Calculated properties

We ran r²SCAN+rVV10 on C12H20F2GeN2O2 (#15) and found that its quadrupole coupling size (Ge) is 125 MHz, its highest NQR line (Ge) is 20.8 MHz, its field gradient Vzz (O) is -10.5 ×10²¹ V/m², its field gradient's asymmetry (O) is 0.94, its quadrupole coupling size (O) is 6.52 MHz and its highest NQR line (O) is 1.74 MHz. When CaTcO3 (#62) is calculated with r2SCAN, the quadrupole coupling size (Tc) is 2.66 MHz and the highest NQR line (Tc) is 0.427 MHz.